First-principles data

Ni3Te4 (space group C2/m)
functional: DFT-PBEsol
average nearest-neighbor distance around Ni (CN = 7): 2.612 Å